Formula  Space group  System  experiment  Theory  Remark  Result
hexagonal CaGeZn  #187  holes  -  r2SCAN+SOC  The undoped crystal's own electrons and holes change the coefficient by 10 μV/K or more up to 10²¹ per cm³ at 300 K, up to 10²¹ at 600 K and up to 10²¹ at 900 K, and the second set's often at heavier doping and lower temperature too. Those values, of which some even have their sign reversed, hang on the overlap, and on giving electrons and holes the same relaxation time. r2SCAN can close a real gap. HSE06 gives these bands no gap  Seebeck coefficient (1e+18 cm⁻³ doping, 900 K) 3 μV/K; Seebeck coefficient (1e+19 cm⁻³ doping, 900 K) 3 μV/K; Seebeck coefficient (1e+20 cm⁻³ doping, 900 K) 4 μV/K; Seebeck coefficient (1e+21 cm⁻³ doping, 900 K) 20 μV/K
trigonal Ba₃MgO₉Sb₂  #164  -  -  r²SCAN  without LO-TO splitting  ω_max(Γ) 741 1/cm
monoclinic O₆PtSr₂Y  #14  -  -  r²SCAN  may be too low, without LO-TO splitting  maximum phonon wavenumber 741 1/cm
orthorhombic GaMg₂N₄V  #31  -  -  r²SCAN  -  ΔHf -1.0 eV atom⁻¹
orthorhombic MoO₄Sr  #63  at 300 K  -  r²SCAN  -  κL along a in a single 100 nm grain 3.5 W/mK; lattice thermal conductivity along the b axis within a single 100 nm grain 3.0 W/mK; single-grain lattice thermal conductivity κl (c axis, 100 nm grain) 2.2 W/mK
cubic spinel In₂O₄Zn  -  -  -  r²SCAN  -  high-frequency dielectric constant 4.22; ionic permittivity 6.32; index of refraction (n) 2.05; birefringence δ 0.000; sub-bandgap reflectance 0.119; electronic polarizability αe 11.0 Å³ per formula unit
Mg2ScSbO6  R3  electrons  -  r2SCAN+SOC  -  Seebeck coefficient (1e+18 cm⁻³ doping, 300 K) -410 μV/K; Seebeck coefficient (1e+19 cm⁻³ doping, 300 K) -219 μV/K; Seebeck coefficient (1e+20 cm⁻³ doping, 300 K) -78 μV/K; Seebeck coefficient (1e+21 cm⁻³ doping, 300 K) -67 μV/K
ThNBr  P4/nmm  at 300 K  -  r2SCAN+rVV10  -  κL along a in a single 100 nm grain 8.6 W/mK; lattice thermal conductivity along the b axis within a single 100 nm grain 8.6 W/mK; single-grain lattice thermal conductivity κl (c axis, 100 nm grain) 1.2 W/mK
BaCo(SeO3)2  Pnma  -  -  r2SCAN+U  -  formation energy relative to the convex hull 0.0 meV atom⁻¹; crystal density 4.95 g/cc
EuClF  P4/nmm  -  -  r²SCAN  -  gravimetric heat capacity at constant volume (298 K) 0.339 J/(g K)
olivine FePO4  Pnma  -  formation enthalpy = -299.6 kcal/mol (heterosite)  r2SCAN+U  -  ΔHf -2.2 eV atom⁻¹
La6TeO12  R-3  -  -  r²SCAN  -  highest polar longitudinal optical phonon frequency 635 1/cm